Simulation summary

self-consistent phonons (a learned potential corrected by PBEsol, on DFT's structure as the potential relaxed it when warm) run on sodium azide (NaN3) (space group P63/mmc), temperature: 600 finished: static frequency of the softest superlattice mode at 600 K from SCPH using an interatomic potential corrected to PBEsol = -12 cm^-1, static frequency ω of the lowest-lying unit-cell-doubling phonon at T = 600 K by SCPH on a PBEsol-corrected potential = -12 cm^-1, static frequency of the lowest zone-center optical phonon at 600 K (SCPH, PBEsol-corrected potential) = 25 cm^-1, anharmonicity measure σ at 600 K (SCPH, PBEsol-corrected potential) = 0.37, SCPH volume V at T = 600 K using an interatomic potential corrected to PBEsol = 15.64 A^3/atom, lattice vibrational contribution to the free energy at 600 K within SCPH on a PBEsol-corrected potential = -36.1 meV per atom